Calculated properties

Crystal & Symmetry & Method & Average volume per atom [A^3/atom] \\
\hline
InGe2Se2Br3 & R3m & r2SCAN+rVV10 & 27.1 \\